According to r²SCAN with hybrid band edges, an amorphous Al0.5Si0.5O1.07N0.46/GaN stack (remark: a learned potential made the glass) has a hole barrier from the semiconductor into the insulator of 0.423 eV.